Calculated properties

ScGeSe3 (R-3) / r²SCAN / bulk modulus: 23 GPa